compound; case; theory; remark; log10 uptake rate on W(110) minus log10 uptake rate on Si3N4 at 150 °C; log10 uptake rate on W(110) minus log10 uptake rate on Si3N4 at 250 °C; log10 uptake rate on W(110) minus log10 uptake rate on Si3N4 at 350 °C
bare W(110) vs. amorphous Si3N4, NH2 and NH densities 4.3 and 4.3 nm⁻²; initial uptake of dichlorobis(cyclopentadienyl)hafnium with no inhibitor, partial pressure of the precursor: 10 Pa; transition-state theory on r²SCAN+rVV10 (no better than guessing on published processes); "this method missed its lab check on sticking probabilities; first steps on ideal surfaces, not a film's selectivity; one patch of a glass that a learned potential made; the reference surface relaxed to a lower form; the slab has a lower form; this approach missed its lab check on selectivity; uptake on W(110) may be too high"; 8.2; 7.2; 6.7